Simulation summary

NbAg3 (P4/nmm)
functional: DFT-PBEsol
remark: without LO-TO splitting
highest-frequency Γ mode without LO–TO splitting: 206 cm-1

MoB3 (molybdenum triboride) (R-3m), +1.6% biaxial strain in the (0001) plane
functional: CHGNet 0.3.0 (machine-learned potential)
remark: without LO-TO splitting
highest-frequency Γ mode without LO–TO splitting: 737 cm-1

NaAgC2N2 (R-3m)
functional: HSE06+BSE
Eb^exc of the direct-exciton ground state: 1.062 eV
excitation energy of the lowest-lying bright excitonic state: 2.786 eV
n_BSE(589 nm): 2.160

RbNaTeCl6 (P312)
functional: DFT (LDA)
volume: 30 Å^3/atom